Computed values

[OFR2] trigonal Au2BiInPd (#156): calculated energy gap = 0.00 eV
[DFT (r2SCAN)] Sb3Ga2P2As3 (Cm) (remark: doubtful: it relaxed to a cell whose proportions differ from the given one's by over 8%): calculated energy gap = 0.25 eV
[M08-SO] MgCd5S3Te3 (P3m1), on the lattice of MgHg5S3Te3: calculated energy gap = 2.47 eV
[DFT-PBEsol] orthorhombic AlCd3In2 (#65), ε_biax = -2.4% in the (001) plane: calculated energy gap = 0.00 eV
[HSE06+D3] orthorhombic C2H6Cl5SeTa (#36): calculated energy gap = 3.32 eV
[hybrid DFT (HSE06)] NaAgZnSnS4 (I-4): calculated energy gap = 2.09 eV
[N12-SX] In2AlGaS4 (C2): calculated energy gap = 0.99 eV
[hybrid DFT (HSE06)] trigonal CHf2NNb2 (#156): calculated energy gap = 0.00 eV
[HSEsol] MnRu5Ga4 (P4/mmm), on the lattice of MnCo5Ga4: calculated energy gap = 0.00 eV
[DD-RSH-CAM] tetragonal AsB4P3 (#121): calculated energy gap = 1.88 eV
[PBEsol+DMFT] rhombohedral O2PdZn (#166), shear strain of +1.8% between the [1-100] and [0001] directions: calculated energy gap = 0.00 eV
[hybrid DFT (HSE06)] orthorhombic MnNiY (#51): calculated energy gap = 0.00 eV
[HSE12] trigonal AcAs2Li3 (#164): calculated energy gap = 1.29 eV
[DFT (r2SCAN)] tetragonal Al2F5Pd (#123), with the lattice vectors of PdTl2F5: calculated energy gap = 0.00 eV
[hybrid DFT (HSE06)] orthorhombic InO7ScSi2 (#74): calculated energy gap = 4.59 eV
[hybrid DFT (HSE06)] monoclinic AgAlMgSe3 (#9): calculated energy gap = 2.36 eV